Computed values

Crystal  Theory  Remark  Formation energy of the Cu vacancy [eV]  Formation energy of the Cu self-interstitial [eV]
Cu self-diffusion along the Σ9 (111)/(-1-15)[1-10] asymmetric tilt grain boundary in fcc Cu  RPBE  the same calculation in r2SCAN missed its lab check  0.65  1.03